Calculated properties

We ran DFT-r2SCAN on Si dangling bond back-bonded to two Si and one O near the interface of the HfO2/SiO2/Si(001) stack (0.6 Å into the Si from interface 1, the upper (001) face of Si against SiO2, total charge 0, reaction: Si• + H2 → Si-H + H) (remark: one path at one site in one model; the released atom ends up bonded, not free; only H's modes are counted; the same calculation in HSE06 missed its lab check) and found that its zero-point energy correction to the forward activation energy, with hydrogen is -0.140 eV, its zero-point energy of the transition state minus that of the reactant state, with deuterium is -0.099 eV, its ΔZPE of the reverse barrier with hydrogen is -0.147 eV, its ZPE correction to the reverse activation energy (D) is -0.104 eV, its ΔZPE of reaction for H is 0.008 eV and its ZPE correction to ΔE_rxn with D in place of H is 0.005 eV.

When N atoms dispersed at random in the lattice interstices of Co (space group P63/mmc) (3.1 per 100 lattice sites, begun with parallel moments, atoms at rest, averaged over directions, two spin channels in parallel) is calculated with PBEsol + Kubo-Greenwood (remark: not checked against measurements; spin mixing could raise it), the residual resistivity ρ0 is 26.3 μΩ cm and the ρ_res/c (c = defect concentration) is 8.4 μΩ cm per % of sites.

We ran r2SCAN+rVV10//rev-vdW-DF2 on the reaction IrF6(g) + 2 NH3(g) → Ir(s) + N2(g) + 6 HF(g) (remark: this method missed its lab check, putting depositions too far uphill) and found that its reaction energy without zero-point or thermal corrections is -3.91 eV, its reaction free energy at 200 °C with each gas at 1 bar is -6.82 eV, its reaction free energy at 300 °C with each gas at 1 bar is -7.38 eV and its reaction free energy at 400 °C with each gas at 1 bar is -7.93 eV.

We ran DFT-r2SCAN on a nearest-neighbor F_i–Hf_Si pair in alpha-quartz O2Si (charge -1, atom: Hf with 4 O at 1.95 to 2.00 Å and 1 F at 2.00 Å, part of the defect) and found that its net Bader charge on Hf in the ground state is 2.64 e.

We ran scalar-relativistic ωB97M-V on an isolated pair of neutral Ti and Au atoms (lowest electronic state found, relative to the separate atoms) (remark: not checked against measurements) and found that its interatomic potential at 0.3 Å is 9742.7 eV, its interatomic potential at 0.35 Å is 6520.7 eV, its interatomic potential at 0.4 Å is 4466.3 eV, its interatomic potential at 0.45 Å is 3142.0 eV, its interatomic potential at 0.5 Å is 2275.3 eV and its interatomic potential at 0.6 Å is 1265.4 eV.

We ran r2SCAN+rVV10 on planar-constrained hexagonal h-GaN with 25% of the cations replaced by Sc (clamped to the wurtzite phase's (0001) plane at +1% biaxial strain, one quasi-random Ga36Sc12N48 cell) and found that its volume per cation site is 22.64 Å³, its axial ratio is 1.455 and its σ∥ (mean in-plane stress, tensile positive) is -14.9 GPa.

We ran r2SCAN with HSE06 band edges on C_O in Al2MgO4 spinel (in the growth that favours it most, with chemical potentials relative to the elements of 0 eV for C and -5.36 eV for O) (remark: an unsure finite-size correction; not checked against measurements) and found that its defect formation energy ΔHD,q (q = +4, EF = EV) is -4.97 eV and its defect formation energy ΔHD,q (q = +3, EF = EV) is -2.99 eV.

When a free-standing (111) film of 4 cation layers cut from cubic P-43m ZrO2 (bare, held to its symmetry) is calculated with r2SCAN+rVV10 (remark: not checked against measurements; keeps its phase only while its symmetry is held; the k-mesh can miss a band edge), the ionization energy of the surface with the higher vacuum level is 7.04 eV, the ionization energy of the surface with the lower vacuum level is 6.98 eV, the electron affinity Eea of the termination with the higher vacuum energy is 2.89 eV, the electron affinity χ at the face with the lower vacuum level is 2.83 eV and the computed band gap (counting any surface states) is 4.2 eV.

When an O atom (bonded to 4 Zn at 1.93 to 2.13 Å) in amorphous Ga-Zn oxide (Ga:Zn = 1:2) (defect-free, quenched sample 1) is calculated with HSE06 on r2SCAN geometries (remark: such values missed their lab check; a learned potential made the glass), the electric quadrupole coupling constant C_Q of the O-17 nucleus is -2.31 MHz.

When diffusion of the interstitial Cu along the Σ3 (112)[1-10] symmetric tilt grain boundary in rock-salt TiN is calculated with DFT-PBEsol (remark: not checked against measurements; a path might leave an antisite behind), the migration barrier along [11-1] is 5.68 eV, the lowest-direction migration energy relative to bulk is 0.73 eV and the migration barrier in the easiest direction minus the bulk's, plus the segregation energy is -5.52 eV.

We ran DFT-r2SCAN on Al2Au (space group Fm-3m) (fluorite-type structure, in tension along [111], other stresses relaxed) and found that its lowest normal-mode frequency of a small supercell at tensile strain ε = 20% (centre-of-mass translations omitted, negative for an unstable mode) is 0.91 THz.

We ran r2SCAN+rVV10//rev-vdW-DF2 on scission of surface-bound W(CH3)3(CH) into surface-bound W(CH3)2(CH) and CH3 on W(110) (remark: this method puts whole depositions too far uphill) and found that its ΔE of reaction with adsorbates at infinite separation is -0.81 eV.

We ran optB88-vdW//rev-vdW-DF2 on the elementary step Mo(OH)* → MoO* + H* on β-Mo2N(001) (Mo/N termination) (remark: the same calculation in rev-vdW-DF2 missed its lab check) and found that its activation barrier relative to the adsorbed reactant is 1.13 eV.

When the reaction N-[C2H6ClSi]* + MoO2Cl2 → N-MoOCl2(O[C2H6ClSi])* at a full inhibitor layer of dichlorodimethylsilane (bound by SiMe2Cl2 + H* → SiC2H6Cl* + HCl; 2.6 per nm²) on amorphous Si3N4 with 4.3 NH2 and 4.3 NH per nm² (1.16 nm² cell) is calculated with r2SCAN+rVV10 (remark: not checked against measurements; an unconfirmed saddle; its edge-sharing tetrahedra may be unusually reactive; one patch of a glass that a learned potential made; the slab has a lower form), the saddle-point energy relative to the isolated reactants is 1.44 eV and the activation energy from the adsorbed state is 2.26 eV.

When substitutional Sc on the Si site at the (5,3) triple Shockley stacking fault on the (0001) plane in CSi (space group P63mc) (4H polytype, Zhdanov numbers counted towards the Si face, charge -1, relative to its cubic site in the bulk on the polar fault's lower-energy side) is calculated with r2SCAN (VASP) (remark: not checked against measurements; uncertain by about 0.01 eV from the potential step across the fault), the E_site (cubic stacking, 0.9 Å from the fault midplane toward the anion face) is 0.328 eV, the E_site at d = 1.6 Å from the fault center (cation-face side, hexagonal layer) is 0.318 eV, the E_site (cubic stacking, 3.5 Å from the fault midplane toward the anion face) is 0.417 eV, the site energy ΔE in a cubic stacking environment, 4.1 Å from the centre of the planar defect towards the cation-terminated face is 0.083 eV and the E_site at d = 14.2 Å from the fault center (cation-face side, hexagonal layer) is 0.258 eV.

When Ge impurity at the Σ9 (221)[1-10] symmetric tilt grain boundary in face-centered cubic Cu (substituting on the most compressed Cu site, one solute atom per 0.77 nm²) is calculated with DFT-r2SCAN (remark: this method missed its lab check), the solute binding energy relative to a substitutional site in bulk Cu, negative if bound is 0.10 eV.